DFT results

Formula  Case  Method  Remark  Adsorption energy (negative if bound) [eV]
HNMe2 adsorbed on bare rutile GeO2(110)  coverage 0.93 per nm², intact  ωB97M-V//r²SCAN+rVV10  depends on the slab's thickness  -2.43